| Formula | Space group | Theory | Result |
|---|---|---|---|
| Y2AgAu3Al4 | P-4m2 | r2SCAN meta-GGA | Y 4d PDOS at EF (states/eV/Y atom) 0.82; Ag 4d PDOS at EF (states/eV/Ag atom) 0.072; Au 5d PDOS at EF (states/eV/Au atom) 0.088; Al 3p PDOS at EF (states/eV/Al atom) 0.38 |
| LaTiTeO₆ | P312, no. 149 | r2SCAN meta-GGA | La 5d PDOS at EF (states/eV/La atom) 0.070; La 4f PDOS at EF (states/eV/La atom) 0.021; Ti 3d PDOS at EF (states/eV/Ti atom) 0.45; Te 5s PDOS at EF (states/eV/Te atom) 0.38; Te 5p PDOS at EF (states/eV/Te atom) 0.004; O 2p PDOS at EF (states/eV/O atom) 0.099 |
| SrLaPd₄ | F4̄3m, no. 216 | r2SCAN meta-GGA | Sr 4d PDOS at EF (states/eV/Sr atom) 0.34; La 5d PDOS at EF (states/eV/La atom) 0.88; La 4f PDOS at EF (states/eV/La atom) 0.061; Pd 4d PDOS at EF (states/eV/Pd atom) 0.31 |
| TiTa₃S₆ | P6₃22, no. 182 | r2SCAN meta-GGA | Ti 3d PDOS at EF (states/eV/Ti atom) 0.55; Ta 5d PDOS at EF (states/eV/Ta atom) 0.047; S 3p PDOS at EF (states/eV/S atom) 0.008 |
| Ni6GeAs | P4/mmm | r2SCAN meta-GGA | Ni 3d PDOS at EF (states/eV/Ni atom) 0.52; Ge 4s PDOS at EF (states/eV/Ge atom) 0.020; Ge 4p PDOS at EF (states/eV/Ge atom) 0.20; As 4s PDOS at EF (states/eV/As atom) 0.021; As 4p PDOS at EF (states/eV/As atom) 0.41 |
| η-carbide Ti₃NiAl₂C | - | r2SCAN meta-GGA | Ti 3d PDOS at EF (states/eV/Ti atom) 1.36; Ni 3d PDOS at EF (states/eV/Ni atom) 0.39; Al 3p PDOS at EF (states/eV/Al atom) 0.37; C 2p PDOS at EF (states/eV/C atom) 0.055 |
| Y₈Ge₃AsTe₃ | R3̄m, no. 166 | r2SCAN+rVV10 | Te 5p PDOS at EF (states/eV/Te atom) 0.052 |
| Ti₅Nb₅As₆ | Amm2, no. 38 | r2SCAN meta-GGA | Ti 3d PDOS at EF (states/eV/Ti atom) 0.68; Nb 4d PDOS at EF (states/eV/Nb atom) 0.91; As 4s PDOS at EF (states/eV/As atom) 0.013; As 4p PDOS at EF (states/eV/As atom) 0.088 |
| Rh₂SbTe₃ | Pm, no. 6 | r2SCAN meta-GGA | Rh 4d PDOS at EF (states/eV/Rh atom) 0.63; Sb 5s PDOS at EF (states/eV/Sb atom) 0.11; Sb 5p PDOS at EF (states/eV/Sb atom) 0.19; Te 5s PDOS at EF (states/eV/Te atom) 0.073; Te 5p PDOS at EF (states/eV/Te atom) 0.29 |
| Pd₅PtAu₆ | Immm, no. 71 | r2SCAN meta-GGA | Pd 4d PDOS at EF (states/eV/Pd atom) 0.59; Pt 5d PDOS at EF (states/eV/Pt atom) 0.85; Au 5d PDOS at EF (states/eV/Au atom) 0.14 |
| RuZn₁₃ | C2/m, no. 12 | r2SCAN meta-GGA | Ru 4d PDOS at EF (states/eV/Ru atom) 0.60; Zn 3d PDOS at EF (states/eV/Zn atom) 0.006 |
| Y₆SnTe₃S₂ | C2/m, no. 12 | r2SCAN+rVV10 | Y 4d PDOS at EF (states/eV/Y atom) 0.70; Sn 5s PDOS at EF (states/eV/Sn atom) 0.006; Sn 5p PDOS at EF (states/eV/Sn atom) 0.17; Te 5s PDOS at EF (states/eV/Te atom) 0.005; Te 5p PDOS at EF (states/eV/Te atom) 0.088; S 3p PDOS at EF (states/eV/S atom) 0.042 |